Simulation summary

1. diamond cubic Si (Fd-3m), Pt on Si's site next to interstitial H, charge 0, spin 1/2, about Cs symmetry, nucleus: Pt with 1 H at 1.62 Å and 4 Si at 2.37 to 2.38 Å, part of the defect and with the most spin: HSE06 integrated spin magnetization in the atom's Voronoi volume 0.198 electrons, s-orbital spin population in the atom's PAW sphere -0.001 electrons, site-projected net spin of p character (PAW sphere) 0.027 electrons, d contribution to the site's PAW-sphere spin magnetisation 0.051 electrons